Crystal	Space group	Functional	net spin moment [μB/atom]
CdI2-type Zn(OH)$_2$	-	r2SCAN+D4	0.00
LiNi$_3$H$_4$	Pm$\bar{3}$m, cubic	PBE	0.00